Compound & Symmetry & System & Theory & Calculated E$_{gap}$ [eV] & measured \\
\hline
trigonal Hg$_{5}$PbS$_{3}$Se$_{3}$ & P3m1 & - & HSE06 & 0.53 & - \\
orthorhombic ScAgHfSe$_{4}$ & Imma & - & HSE06 & 1.12 & - \\
tetragonal Y$_{2}$BiS$_{2}$ & I4/mmm & - & rMS-RPBEl & 0.00 & - \\
rhombohedral Ge$_{4}$Si$_{3}$ & R3m & - & HSEsol & 0.91 & - \\
wurtzite gallium monoarsenide & - & [0001], [1$\bar{1}$00] shear strain component = +3.6% & TPSSh & 1.11 & unstrained GaAs (phase not stated): band gap = 1.43 eV (near room temperature) \\
orthorhombic strontium tin oxide (SrSnO$_{3}$) & Imma & +1% (100) biaxial strain & PBEsol & 1.70 & SrSnO3 (Pnma): optical gap = 3.88 eV (298 K, direct allowed transition, undoped, UV-visible absorption) \\
hexagonal LaRuZn & P$\bar{6}$2m & - & r²SCAN & 0.00 & - \\
rhombohedral CdHfF$_{6}$ & R$\bar{3}$ & at 6 GPa & HSE06 & 7.92 & - \\
ThZrTiO6 & Cm & +1.6% uniaxial strain along [100], other dimensions held & DD-RSH-CAM+SOC & 6.34 & - \\
rhombohedral Cr$_{3}$MnSe$_{8}$ & R$\bar{3}$m & -4.5% (0001) biaxial strain & r2SCAN+rVV10 & 0.00 & - \\
tetragonal Ag$_{3}$CuS$_{2}$ & I4$_{1}$/a & -0.8% (001) biaxial strain & HSE06 & 1.96 & unstrained Ag3CuS2 (jalpaite, I41/amd): optical gap = 1.05 eV (optical reflectance) \\
trigonal WPt$_{2}$SSe$_{5}$ & P3m1 & - & r²SCAN & 0.00 & - \\